## a-GaZnO (Ga:Zn = 5:1), O atom (of a hydroxyl; neighbours Ga at 2.06 Å (which has 6 O), Zn at 2.07 Å (4 O), Ga at 2.25 Å (5 O); H at 0.971 Å; 0.97 Å from the defect) at interstitial H (charge +1; as a hydroxyl; nearest metals Ga at 2.3 Å, Zn at 2.3 Å, Ga at 2.6 Å, Ga at 2.7 Å and Ga at 2.8 Å)
r2SCAN meta-GGA results
remark: such values missed their lab check; a learned potential made the glass; includes a lasting rearrangement of the glass
electric quadrupole coupling constant C_Q of the O-17 nucleus: -6.34 MHz
EFG asymmetry parameter η: 0.48

## InGaZnO4 (space group P2/m, #10), Hf–O complex (Hf_{In}–O_{i}), cation-ordered structure, In site coordinated by 6 O, average distance 2.19 Å, total magnetic moment 1 μB for q = +2 and 0 μB for q = +1
DD-r2SCAN results
remark: such values missed their lab check
PL FWHM (0 K, electron capture, initial charge +2): 0.57 eV